We ran r2SCAN+U on Cr2PaSbO8 (I-4m2) and found that its heat of formation is -2.33 eV atom⁻¹.

We ran r2SCAN on In2Pd2Ti3 (R-3m) and found that its heat of formation is -0.45 eV atom⁻¹.

We ran r2SCAN on Pt3NbMg2Sb3 (Cc) and found that its heat of formation is -0.77 eV atom⁻¹.

When C18H12CrF6 (P-1) is calculated with r2SCAN+rVV10, the heat of formation is -0.29 eV atom⁻¹.

We ran r2SCAN on Ga4In3Pd4 (Immm) and found that its heat of formation is -0.40 eV atom⁻¹.

We ran r2SCAN on ZnFe5V4 (P4/mmm) and found that its heat of formation is -0.03 eV atom⁻¹.

We ran r2SCAN on BaBiBO4 (P21/m) and found that its heat of formation is -2.32 eV atom⁻¹.

We ran r2SCAN on Rh2SrO4 (Pnma) and found that its heat of formation is -1.60 eV atom⁻¹.

We ran r2SCAN on BiAgZr6 (Fmmm) and found that its heat of formation is -0.12 eV atom⁻¹.

We ran r2SCAN+rVV10 on Rb2Sc2Sb2S (I4/mmm) and found that its heat of formation is -1.24 eV atom⁻¹.

In experiments on WK2Br6 (phase not stated), the formation enthalpy is -1085 kJ/mol (single crystal, 298 K). When WK2Br6 (I4/m) is calculated with r2SCAN+U+rVV10, the heat of formation is -1.26 eV atom⁻¹.

We ran r2SCAN on NiSr2Si3 (Fmmm) and found that its heat of formation is -0.56 eV atom⁻¹.

We ran r2SCAN on Ga8Pd3Y3 (C2/m) and found that its heat of formation is -0.74 eV atom⁻¹.

When Zn4Cu5 (I4/mmm) is calculated with r2SCAN, the heat of formation is -0.08 eV atom⁻¹.

We ran r2SCAN on InAgMg2 (P4/mmm) and found that its heat of formation is -0.16 eV atom⁻¹.

When ScNa2KI6 (R3) is calculated with r2SCAN+rVV10, the heat of formation is -1.46 eV atom⁻¹.